With r2SCAN, we obtain for an oxygen monovacancy paired with hydrogen in an interstitial position in cubic yttria (charge +1) (remark: the H fills the vacancy) a Bader charge on a single Y atom at 2.3 Å from the defect centre of 2.16 e, an Y Bader charge (mean of 3 atoms, 2.4 Å from defect centre) of 2.17 e, a Bader charge on a single O atom at 2.8 Å from the defect centre of -1.47 e, an O Bader charge (mean of 3 atoms, 2.9 Å from defect centre) of -1.47 e, a Bader charge on a single O atom at 3.1 Å from the defect centre of -1.47 e and a Bader charge on a single O atom at 3.4 Å from the defect centre of -1.47 e.